First-principles data

crystal; symmetry; case; method; remark; substitution energy E_sub [eV]
Y3Sc2InN6; Cm; Ti substituting for Y (site 2 of 3), 1 in 6; r2SCAN; -; 0.75
TiAg2; P6/mmm; Cd substituting for Ag, 1 in 18; r2SCAN; -; -0.30
SnZrBa2O6; I4/mmm; H incorporated on the O sublattice, 1 out of 18; r2SCAN; -; 5.90
IrNb3; Pm-3n; vanadium incorporated on the Ir sublattice, 1 out of 8; r²SCAN+SOC; doubtful; 1.87
Ga2AgNb; P4/mmm; Zn incorporated on the Ga sublattice, 1 out of 16; r2SCAN; -; 0.09
TiGe3O8; Pmmm; Al substituting for Ge (site 2 of 3), 1 in 9; SevenNet-0 (machine-learned potential); -; -2.30
Hf2FeIr; Fm-3m; Zr substituting for Hf, 1 in 16; PET-OMat-S (machine-learned potential); -; 0.23
Mg3N2; Ia-3; Ni substituting for Mg, 1 in 24; r2SCAN; -; 2.60
In3Al3P5Sb; Pm; Mg substituting for In (next to 3 P and 1 Sb), 1 in 6; r2SCAN; -; -0.24
AlCu2Ti; P6_3/mmc; Fe incorporated on the Cu sublattice, 1 out of 16; r2SCAN; -; 0.34
YbNi5; P6/mmm; Fe substituting for Ni (8-fold site), 1 in 30; PET-OMat-S (machine-learned potential); -; 0.15
chalcopyrite CdSiP2; -; Ga incorporated on the Si sublattice, 1 out of 8; vdW-DF3-opt2; doubtful: it includes the strain energy of another functional's geometry; 0.71
ordered YTe0.5Se0.5; P6_3/mmc; S incorporated on the Se sublattice, 1 out of 8; PET-MAD-S 1.6 (machine-learned potential); -; -0.53
GaZr2C; R3m; In incorporated on the Ga sublattice, 1 out of 7; HSE06; -; 0.16
GaY8Ge3Te4; R-3m; As incorporated on the Ge sublattice, 1 out of 6; r2SCAN; -; -1.86
C40 WSi2; -; Li incorporated on the W sublattice, 1 out of 9; N12; doubtful: it includes the strain energy of another functional's geometry; 1.32
InPO4; I4_1/amd; Sn incorporated on the In sublattice, 1 out of 6; r²SCAN+D3(BJ)-ATM; doubtful: it includes the strain energy of another functional's geometry; 2.14
CuPdPtFe; I-4m2; Ag incorporated on the Pd sublattice, 1 out of 8; PET-OMat-S (machine-learned potential); -; 0.80
Ca3As2P; P-62m; La incorporated on the Ca sublattice (site 2 of 2), 1 out of 18; PET-OMAD-S (machine-learned potential); -; -0.58
L12-ordered CuAu3; -; Cd incorporated on the Cu sublattice, 1 out of 8; PBEsol; -; -0.37
Ba2AgZn3; Fmmm; Li substituting for Ag, 1 in 4; LDA; doubtful: it includes the strain energy of another functional's geometry; 0.61
InPd6Fe; P4/mmm; Ru incorporated on the Fe sublattice, 1 out of 4; PET-OMat-S (machine-learned potential); -; 1.13
stannite Cu2CdGeSe4; I-42m; N substituting for Se, 1 in 16; HSE06; -; 3.04
Al4Sc5La; P4/mmm; Ba incorporated on the La sublattice, 1 out of 4; HSE06; -; 1.11